Simulation summary

Crystal & Space group & Case & Method & Remark & Result \\
\hline
double perovskite AlNbO6Sr2 & - & substitutional N on the O site & r²SCAN with HSE06 band edges & - & unpaired electrons (charge +1) 2; unpaired electrons (charge 0) 1; unpaired electrons (charge -1) 0.00 \\
PdGeSeS2 & C2/m & Se vacancy & r²SCAN+rVV10 with HSE06 band edges & further charges may be stable & unpaired electrons (charge 0) 0.00; unpaired electrons (charge -1) 1; unpaired electrons (charge -2) 0.00 \\
Cs3LiO16Ti7 & P1, no. 1 & Ti antisite on the Li site & r²SCAN with HSE06 band edges & further charges may be stable & unpaired electrons (charge +3) 0.00; unpaired electrons (charge +2) 1 \\
Li4P2Sr & R-3m, no. 166 & substitutional C on the P site & r²SCAN with HSE06 band edges & - & unpaired electrons (charge +1) 2; unpaired electrons (charge 0) 1; unpaired electrons (charge -1) 0.00 \\